Calculated properties

At the DFT-r2SCAN level, the (001) surface plane of scandium oxide (Sc2O) [I41/amd] (film thickness 12.0 Å) shows a mean nearest-neighbor separation of 2.190 Å, a film thickness t from the outermost nuclear positions of 9.929 Å and a shortest interatomic distance of 2.187 Å.
At the DFT-r2SCAN level, the (100) surface plane of Nb-Ru compound NbRu3 [I4/mmm] (film thickness 3.8 Å) shows a mean nearest-neighbor separation of 2.511 Å, a film thickness t from the outermost nuclear positions of 2.223 Å and a shortest interatomic distance of 2.506 Å.
According to DFT-PBEsol, the (11-20) surface plane of strontium plutonium oxide (SrPuO4) [R-3m] (film thickness 5.8 Å) has a mean nearest-neighbor separation of 2.083 Å, a film thickness t from the outermost nuclear positions of 4.250 Å and a shortest interatomic distance of 1.924 Å.
According to DFT-r2SCAN, the (001) surface of RuNiGeSi [P21] (9.3 Å film) has a mean nearest-neighbor separation of 2.370 Å, a film thickness t from the outermost nuclear positions of 7.677 Å and a shortest interatomic distance of 2.320 Å.
At the DFT-PBEsol level, the (100) surface plane of barium gold phosphide (BaAu2P4) [Fddd] (film thickness 8.2 Å) shows a mean nearest-neighbor separation of 2.375 Å, a film thickness t from the outermost nuclear positions of 7.401 Å and a shortest interatomic distance of 2.145 Å.
According to DFT-r2SCAN, the (11-20) surface plane of tantalum molybdenum gallium carbide (Ta3MoGa2C2) [P3m1] (film thickness 4.6 Å) has a mean nearest-neighbor separation of 2.223 Å, a film thickness t from the outermost nuclear positions of 3.155 Å and a shortest interatomic distance of 1.974 Å.
According to DFT-PBEsol, a thin film exposing the (11-20) face of Mg-Sc-Au-In compound MgSc2Au4In (roughly 12 Å in thickness, a {110} face of the cubic parent, outermost indium substituted with aluminum) has a mean nearest-neighbor separation of 2.777 Å, a geometric thickness (center to center of the outermost atoms) of 9.470 Å and a separation between a replacement atom and the closest atom in the rest of the thin film of 2.716 Å.
At the DFT-PBEsol level, L21 PrAu2In(110) (film thickness 5.0 Å) shows a mean nearest-neighbor separation of 2.925 Å, a film thickness t from the outermost nuclear positions of 2.565 Å and a shortest interatomic distance of 2.921 Å.
At the DFT-r2SCAN level, the (100) surface of ZrNb2N [P4/nmm] (6.6 Å film) shows a mean nearest-neighbor separation of 2.279 Å, a film thickness t from the outermost nuclear positions of 5.077 Å and a shortest interatomic distance of 1.953 Å.
According to DFT-r2SCAN, the (11-20) surface of La2Sc3 [R-3m] (3.4 Å film) has a mean nearest-neighbor separation of 3.249 Å, a film thickness t from the outermost nuclear positions of 2.330 Å and a shortest interatomic distance of 3.072 Å.
At the DFT-r2SCAN level, the (100) surface plane of V-Rh compound VRh [Cmmm] (film thickness 8.6 Å) shows a mean nearest-neighbor separation of 2.424 Å, a film thickness t from the outermost nuclear positions of 7.878 Å and a shortest interatomic distance of 2.223 Å.
According to DFT-PBEsol, a thin film exposing the (11-20) face of Fe-Co-Ni compound Fe3CoNi (ca. 7 Å thick, outermost iron exchanged for manganese) has a mean nearest-neighbor separation of 2.375 Å, a geometric thickness (center to center of the outermost atoms) of 6.751 Å and a separation between a replacement atom and the closest atom in the rest of the thin film of 2.405 Å.